When PtPdAuIn in No. 25 (-0.5% biaxial strain in the (001) plane) is calculated with PBE, the longest Pd–X distance (X = first-shell neighbor) is 3.027 Å and the strain component in the direction normal to (001) is 0.566 %. When MnCuHg2 in No. 123 is calculated with PBE (remark: doubtful), the ⟨v_F⟩ is 4.966 10⁵ m/s. We ran MACE-MPA-0 (machine-learned potential) on Sr3HfTi2O9 in No. 164 (+1.5% biaxial strain in the (0001) plane) and found that its V/N is 13.1 Å³/atom. We ran PBE on MgCd2BeS4 in No. 156 and found that its theoretical band gap E_g is 1.73 eV. When cubic barium titanium oxide is calculated with LDA, the arithmetic mean of the Voigt and Reuss shear moduli is 124.7 GPa, the Young's modulus (Voigt–Reuss–Hill average) is 308.2 GPa, the elastic stiffness constant C11 is 344.4 GPa, the elastic stiffness constant C12 is 118.8 GPa and the elastic stiffness constant C44 is 133.4 GPa. Experiment gives it a Young's modulus of 120 GPa (cubic, ceramic, above Tc), a C11 of 214 GPa (cubic), a C12 of 140 GPa (cubic) and a C44 of 108 GPa (cubic, single crystal, paraelectric phase). Experiment gives BaTiO3 (P4mm) a shear modulus of 38 GPa (ceramic, 298 K, about 99% dense, ultrasonic). We ran PBEsol on ordered Ba0.5Sr0.5F2 in No. 129 and found that its electron effective mass is 0.50 mₑ. We ran PW91 on Sr2MnPtO6 in P4/mmm and found that its magnetization M is 0.32 μB/atom. When Y2GaAlN4 in No. 10 is calculated with PET-OMAD-S (machine-learned potential), the V/N is 11.5 Å³/atom. When HFeSe2 in No. 58 (+2.4% biaxial strain in the (001) plane) is calculated with PBEsol, the density of states N(E) averaged over approximately E_F ± 0.2 eV is 0.530 states/eV per atom, the spin polarization P close to the Fermi level is -7.92 %, the maximum spin magnetic moment on a single atom is 0.791 μ_B, the E_strain is 9.786 meV/atom and the mean biaxial stress (tension positive) is 4.460 GPa. We ran SCAN on GaAlNSb in No. 25 and found that its V/N is 18.3 Å³/atom. We ran PET-OMat-S (machine-learned potential) on InAlN2 in P3m1 and found that its V/N is 13.2 Å³/atom. We ran PBEsol on GaAl5N3P3 in No. 156 and found that its length of lattice vector a is 3.471 Å, its lattice parameter c is 17.15 Å, its density is 3.151 g cm⁻³ and its mean nearest-neighbour (NN) spacing is 2.036 Å.